First-principles data

DFT-r2SCAN predicts that rocksalt strontium oxide has a cohesive energy of 5.28 eV per atom. Measurements on it find a cohesive energy of 5.19 eV per atom.
DFT-r2SCAN gives CsBi$_{3}$Se$_{5}$ (space group Pnma) a cohesive energy of 2.91 eV per atom.
DFT-r2SCAN predicts that chalcopyrite-type zinc silicon phosphide has a cohesive energy of 3.63 eV per atom.
DFT-r2SCAN predicts that α-iron tetraphosphide has a cohesive energy of 3.99 eV per atom.
DFT-r2SCAN predicts that Ag8SiS6 (space group Pna21) (remark: it relaxed far from the starting structure) has a cohesive energy of 3.32 eV per atom.
DFT-r2SCAN predicts that blythite (Mn$_{5}$Si$_{3}$O$_{12}$) has a cohesive energy of 5.65 eV per atom.
r2SCAN+rVV10 gives orthorhombic palladium diselenide a cohesive energy of 3.60 eV per atom.
DFT-r2SCAN predicts that hexagonal vanadium disilicide has a cohesive energy of 5.12 eV per atom.
DFT-r2SCAN predicts that tetragonal TlS (space group I4/mcm) has a cohesive energy of 2.83 eV per atom.
r2SCAN+rVV10 gives EuAuSb (space group P63/mmc) a cohesive energy of 3.99 eV per atom.
DFT-r2SCAN gives K$_{2}$Mn(SO$_{4}$)$_{2}$·2H$_{2}$O (space group P$\bar{1}$) a cohesive energy of 4.18 eV per atom.
DFT-r2SCAN gives half-Heusler HfPdSn (space group F-43m) a cohesive energy of 5.35 eV per atom.
DFT-r2SCAN predicts that MnGeO3 (space group Pbca) has a cohesive energy of 5.01 eV per atom.
r2SCAN+rVV10 predicts that Rb5Li6B11O22 (space group C2) has a cohesive energy of 5.85 eV per atom.
AFQMC gives tetragonal strontium carbide (space group I4/mmm) (at the r2SCAN geometry) a cohesive energy of 5.74 eV per atom.
RPA predicts that mercuric chloride (space group Pnma) (cell and ions relaxed in r2SCAN+rVV10) has a cohesive energy of 1.66 eV per atom. Measurements on it find a cohesive energy of 125.8 kcal/mol (298 K).
r2SCAN+rVV10 gives potassium metaborate (space group R$\bar{3}$c) a cohesive energy of 5.73 eV per atom.
DFT-r2SCAN gives bismuth germanate (space group I$\bar{4}$3d) a cohesive energy of 4.45 eV per atom.
RPA predicts that dichromium nitride (space group P$\bar{3}$1m) (at the r2SCAN geometry) has a cohesive energy of 4.38 eV per atom. Experiment gives Cr2N (P-31m) a cohesive energy of 4.78 eV per atom (hexagonal, atomization enthalpy at 298 K, thermochemical cycle).
r2SCAN+rVV10 gives cesium iodate (space group R3m) a cohesive energy of 3.25 eV per atom.
RPA predicts that rutile iron(II) fluoride (DFT+U geometry obtained with the r2SCAN functional) has a cohesive energy of 4.29 eV per atom. In the lab, it shows a cohesive energy of 4.29 eV per atom (heats of formation).
diffusion Monte Carlo predicts that Li2B4O7 (space group I41cd) (on the r2SCAN structure) has a cohesive energy of 6.23 eV per atom.
DFT-r2SCAN predicts that dicalcium ferrite (space group Pnma) has a cohesive energy of 5.49 eV per atom.
r2SCAN+rVV10 gives cerium(III) oxide (space group P$\bar{3}$m1) a cohesive energy of 7.11 eV per atom.